orthorhombic Se (elemental selenium) (space group C222<sub>1</sub>) | r2SCAN+rVV10 | formation enthalpy 0.04 eV per atom; vs measured: Se (amorphous): formation enthalpy = 5 kJ/mol (relative to trigonal Se)
α-ZrP (Zr(HPO<sub>4</sub>)<sub>2</sub>·H<sub>2</sub>O) | r2SCAN+rVV10 | formation enthalpy -2.22 eV per atom; vs measured: formation enthalpy = -827.8 kcal/mol for Zr(HPO4)2(H2O) (α, 298 K, fully crystalline, precipitated very slowly from HF, solution calorimetry)
DyRuAsO (space group P4/nmm) | r2SCAN | formation enthalpy -2.09 eV per atom
rhombohedral Sr<sub>2</sub>NiRh (space group R3m) | r2SCAN+rVV10 | formation enthalpy -0.15 eV per atom